First-principles data

formula	space group	case	theory	remark	result
Ba2ZnO3 (001)/CuScO2 (11-20) stack	-	-	r²SCAN+rVV10	-	work of separation 1.37 J/m²; shortest distance across 1.99 Å; interface dipole -0.898 eV
Si (111)/SiO2 (101) (I-42d) stack	-	-	r²SCAN+rVV10	-	work of separation 1.37 J/m²; shortest distance across 1.64 Å; interface dipole -0.510 eV
ScPt (111)/hexagonal MoS2 (0001) stack	-	-	r²SCAN+rVV10	this method failed a lab check: work of separation	work of separation 1.16 J/m²
magnesium zirconium oxide MgZrO3	R-3, rhombohedral	partner: Ru(0001)	r²SCAN with HSE06's edges	-	Schottky barrier for electrons against Ru(0001) by r2SCAN with HSE06's edges 3.55 eV; Schottky barrier for holes against Ru(0001) by r2SCAN with HSE06's edges 2.68 eV
Ba2ZnO3 (010) on an InP (110) substrate	-	-	r²SCAN+rVV10 with HSE06 band edges	-	valence offset (film less substrate) -0.138 eV; conduction offset (film less substrate) 2.95 eV
Pnma Sr2Sn(100) on Cmcm Ta3N5(110)	-	-	r²SCAN+rVV10 with HSE06 band edges	-	valence offset (film less substrate) 1.88 eV; conduction offset (film less substrate) 0.173 eV
Fm-3m TiC(100) on P4/nmm LaCuOS(001)	-	-	r²SCAN+rVV10	this method failed a lab check: work of separation	work of separation 1.77 J/m²
Pt (110)/ThCu2P2 (0001) stack	-	-	r²SCAN+rVV10	this method failed a lab check: work of separation	work of separation 2.75 J/m²
MgI2 on HfSSe	-	-	HSE06 with r²SCAN's spin-orbit shift	-	calculated lower sheet's gap 1.41 eV; calculated upper sheet's gap 4.25 eV
GaN/amorphous Sm0.9Nb0.1O1.6 interface	-	-	dielectric-dependent PBE0	a learned potential made the glass; 4f levels left out	calculated insulator gap 5.39 eV
Fm-3m Au(111) on I4/mmm Ba2ZrS4(001)	-	-	r²SCAN+rVV10 with HSE06 band edges	this method failed a lab check: a barrier's change between two metals on one substrate	electron barrier -0.148 eV; hole barrier 1.51 eV
ZnFe2O4 (100) on an AgAlS2 (101) substrate	-	-	r²SCAN+rVV10 with HSE06 band edges	-	valence offset (film less substrate) -1.03 eV; conduction offset (film less substrate) -1.33 eV
V2MoO8 (010)/TiO2 (110) (P42/mnm) stack	-	-	r²SCAN+rVV10	-	work of separation 0.952 J/m²; shortest distance across 1.78 Å; interface dipole 0.824 eV
F-43m ZnS(110) on Fm-3m MgO(100)	-	-	r²SCAN+rVV10	-	work of separation 0.312 J/m²; shortest distance across 2.88 Å; interface dipole 0.228 eV
ZnSe (100) on a Sr3P4 (110) substrate	-	-	r²SCAN+rVV10 with HSE06 band edges	-	valence offset (film less substrate) -0.0864 eV; conduction offset (film less substrate) 0.754 eV
P63/mmc InGaO3(10-12) on Fm-3m PbTe(100)	-	-	r²SCAN+rVV10 with HSE06 band edges	-	valence offset (film less substrate) -3.66 eV; conduction offset (film less substrate) -0.746 eV
Ba2ZrS4 (001) on a BeS (100) substrate	-	-	r²SCAN+rVV10 with HSE06 band edges	-	valence offset (film less substrate) -0.474 eV; conduction offset (film less substrate) -3.19 eV
Pm-3m Sr3BiN(100) on P21/c TaON(100)	-	-	r²SCAN+rVV10	-	work of separation 1.95 J/m²; shortest distance across 1.87 Å; interface dipole -3.88 eV
GaP0.6875As0.3125–Ga0.75Al0.25As heterointerface, coherently strained to (001)-oriented GaAs	-	-	HSE06 + SOC	-	electron barrier from the first layer into the second -0.000374 eV; hole barrier from the first layer into the second -0.0326 eV; calculated first layer's gap 1.66 eV; calculated second layer's gap 1.62 eV
ZnSe0.9375S0.0625–Ge heterointerface, coherently strained to (110)-oriented Ge	-	-	HSE06 + SOC	-	hole barrier from the first layer into the second -1.58 eV; calculated first layer's gap 2.33 eV; calculated second layer's gap 0.716 eV
Ga0.3125Al0.6875As–Al0.5625In0.4375As heterointerface, coherently strained to (001)-oriented Al0.5625In0.4375As	-	-	HSE06 + SOC	-	electron barrier from the first layer into the second -0.143 eV; hole barrier from the first layer into the second 0.0870 eV; calculated first layer's gap 1.64 eV; calculated second layer's gap 1.59 eV
GaN/amorphous Al0.7Dy0.3O1.5 interface	-	-	r²SCAN with hybrid band edges	a learned potential made the glass; 4f levels left out	hole barrier 1.41 eV
InTe (100)/YAg (110) stack, lattice match 4	-	-	r²SCAN+rVV10	-	work of separation 1.66 J/m²; shortest distance across 2.92 Å; contact potential 1.01 eV
Cmce Ga(100) on R-3m Al4C3(0001)	-	-	r²SCAN+rVV10 with HSE06 band edges	this method failed a lab check: a barrier's change between two metals on one substrate	electron barrier 1.23 eV; hole barrier 0.914 eV